The etch step *GaCl + Cl2(g) → *GaCl-Cl + Cl (on 1 N), where Cl is shared with Ga (Cl2 splitting its Cl-Cl bond; once the site has reacted with 1 Cl2) on bare GaN(10-10) (0.99 nm² cell) was studied in rev-vdW-DF2//r2SCAN+rVV10 (remark: not checked against measurements), where its reactant adsorption energy before reaction (negative means binding) equals -0.75 eV.
The reaction H(g) + SiH2Cl* → SiH2* + HCl(g) (abstraction by a radical) at a surface C atom on otherwise H-terminated diamond (111) surface (next to an H-covered C atom, in-plane cell area 0.88 nm²) was studied in rev-vdW-DF2//r2SCAN+rVV10 (remark: not checked against measurements), where its reactant adsorption energy (negative if bound) equals -0.12 eV, its energy of reaction between isolated reactants and isolated products equals -0.17 eV, its pre-desorption reaction energy, from separated reactants to adsorbed products equals -0.31 eV and its energy cost of desorbing the gaseous product from the surface equals 0.14 eV.
The ligand transfer F* + TiCl4 → Cl* + TiFCl3, which hands Cl to a top Zr atom (originally bonded to 5 F and 3 O; already with 1 Cl in place of as many F) on fluorinated monoclinic ZrO2(-111) surface at a F coverage of 18.0 nm⁻² (surface area of 1.33 nm² per cell) was studied in rev-vdW-DF2//r2SCAN+rVV10 (remark: not checked against measurements; the starting surface has a lower form; the surface is metastable, as it has a lower form), where its reactant adsorption energy before reaction (negative means binding) equals -0.38 eV and its energy of the adsorbed product state with respect to the separated reactants equals 0.03 eV.
The etch step (*Ge)SiH2F + HF(g) → *GeH + SiH2F2(g) (HF breaking the last Si-Ge back bond) on Ge(111) with a single hydrogen atom chemisorbed on each first-layer germanium atom (simulation cell of 1.25 nm²) was studied in HSE06-D3(BJ)//r2SCAN+rVV10 (remark: not checked against measurements), where its E_ads of the reactant (negative if bound) equals -0.28 eV, its E(separated products) − E(separated reactants) equals -0.92 eV, its energy change on forming the adsorbed products from the separated reactants equals -1.08 eV and its energy required to desorb the volatile reaction product equals 0.16 eV.
The etch step (*N)2(*NH)SiH + HF(g) → (*N)2SiHF···*NH2 (HF adding across the Si-N back bond (to *NH)) on β-Si3N4(0001) with 6.0 × 10¹⁴ NH2/cm² and 6.0 × 10¹⁴ NH/cm² (simulation cell of 1.50 nm²) was studied in rev-vdW-DF2//r2SCAN+rVV10 (remark: not checked against measurements), where its E_ads of the reactant (negative if bound) equals -0.77 eV.
The etch step Cl2(g) → Cl (held as an anion, near the surface but with no covalent bond to it) + Cl (on the site's neighbour Si and the site's own Si), with the surface's Si-Si (the named bond) parted (the first reaction of Cl2 near the Si-Si back bond of (*Ge)(*Si)SiCl2; once the site has reacted with 1 Cl2; Ge in place of one of the site's Si neighbours) on Cl-terminated Si(100)-(2×1) (one Cl per dimer atom) (simulation cell of 1.18 nm²) was studied in rev-vdW-DF2//r2SCAN+rVV10 (remark: not checked against measurements; includes the strain of a crowded layer), where its E_ads of the reactant (negative if bound) equals -0.22 eV and its relative energy of the product (separated reactants = 0) equals 0.22 eV.
Within r2SCAN+rVV10, the etch step CCl4(g) → CCl3 (near the surface, with no covalent bond to it) + Cl (on 1 W), where the CCl3 is held as a cation (CCl4 breaking its C-Cl bond) on WO3(001) (monoclinic phase, bare surface) (surface area of 1.08 nm² per cell) (remark: not checked against measurements) is found to have a reactant adsorption energy before reaction (negative means binding) of -0.56 eV and an energy of reaction, separated reactants to product of 0.25 eV.
Within RPBE//r2SCAN+rVV10, the reaction Si2H6(g) + H* → Si2H5* + H2(g) (exchange with a surface group; the molecule's Si atom gives one of its own H atoms to the leaving group, and takes the surface's) at a surface Sn atom next to Ge on H-covered Ge(001)-2×1 (A = 2.56 nm² per surface cell) (remark: not checked against measurements) is found to have a reactant adsorption energy (negative if bound) of 0.34 eV, an energy of reaction between isolated reactants and isolated products of -0.11 eV, a pre-desorption reaction energy, from separated reactants to adsorbed products of -0.05 eV and an energy cost of desorbing the gaseous product from the surface of -0.06 eV.